With r²SCAN, we obtain for titanium dioxide(B) (space group C2/m) a density of 3.72 g/cm³, an energy above competing phases of -149 meV/atom and a cohesive energy of 6.78 eV/atom. Measurements on it find a density of 3.73 g/cm³ (TiO2(B), monoclinic). Measurements on TiO2 (phase not stated) find a cohesive energy of 458 kcal/mol (experimental atomization energy).

Calculations on Zr2RuSb2 (space group R3m) with r²SCAN yield a density of 7.53 g/cm³ and a cohesive energy of 5.27 eV/atom.

With r²SCAN, we obtain for AcAgO2 (space group R-3m) a density of 7.18 g/cm³, an energy above competing phases of 47 meV/atom and a cohesive energy of 5.34 eV/atom.

Calculations on Ba3SnGe3Se (space group Fmm2) with r²SCAN yield a density of 5.26 g/cm³ and a cohesive energy of 4.02 eV/atom.

Calculations on Mg3GaN (space group Pm-3m) with r2SCAN+rVV10 yield a density of 3.39 g/cm³, an energy above competing phases of 88 meV/atom, a cohesive energy of 3.13 eV/atom and a states at Fermi level of 0.27 per eV per atom.

With r²SCAN, we obtain for Ti5Sn2N4 (space group P-6m2) a density of 6.40 g/cm³, an energy above competing phases of 98 meV/atom, a cohesive energy of 5.86 eV/atom and a states at Fermi level of 0.40 per eV per atom.

With r²SCAN, we obtain for B1 zinc sulfide a density of 4.99 g/cm³, an energy above competing phases of 311 meV/atom and a cohesive energy of 2.88 eV/atom. In experiments on ZnS (wurtzite, P63mc), the density is 4.1 g/cm³ (synthetic). In experiments on ZnS (zinc blende, F-43m), the cohesive energy is 609 kJ/mol.

Calculations on Cs2La3Ga5Si4 (space group C2/m) with r2SCAN+rVV10 yield a density of 4.21 g/cm³, an energy above competing phases of 96 meV/atom, a cohesive energy of 3.99 eV/atom and a states at Fermi level of 0.33 per eV per atom.

Calculations on antifluorite sodium oxide with r²SCAN yield a density of 2.48 g/cm³, an energy above competing phases of -383 meV/atom and a cohesive energy of 3.02 eV/atom. Measurements on it find a density of 2.36 g/cm³ and a cohesive energy of 210 kcal/mol (298 K).

Calculations on Lu2Ti2N3 (space group R-3m) with r²SCAN yield a density of 8.97 g/cm³, an energy above competing phases of 127 meV/atom, a cohesive energy of 6.31 eV/atom and a states at Fermi level of 0.35 per eV per atom.

Calculations on SrAg3Ru4O12 (space group C2/m) with r²SCAN yield a density of 6.13 g/cm³, an energy above competing phases of 7 meV/atom, a cohesive energy of 4.63 eV/atom and a states at Fermi level of 0.29 per eV per atom.

With r2SCAN+rVV10, we obtain for ordered Mg0.8Cd0.2Te (space group I-4) a density of 4.19 g/cm³, an energy above competing phases of 2 meV/atom and a cohesive energy of 3.02 eV/atom.

Calculations on VNi5Zn2 (space group I4/mmm) with r²SCAN yield a density of 8.80 g/cm³, an energy above competing phases of 4 meV/atom, a cohesive energy of 4.07 eV/atom and a states at Fermi level of 0.50 per eV per atom.

With r²SCAN, we obtain for NdBeB2ON3 (space group P31c) a density of 5.11 g/cm³ and an energy above competing phases of 98 meV/atom.

With r²SCAN, we obtain for LiTlCuInS4 (space group I-4) a density of 4.79 g/cm³, an energy above competing phases of 17 meV/atom and a cohesive energy of 3.42 eV/atom.

Calculations on Mg3AsN (space group Imma) with r²SCAN yield a density of 3.63 g/cm³, an energy above competing phases of -35 meV/atom and a cohesive energy of 3.46 eV/atom.